DFT results

At the GGA-PBEsol level, C15 HfNi2 in Fd-3m shows a density of states within about 0.4 eV of the Fermi energy of 0.773 states/eV per atom.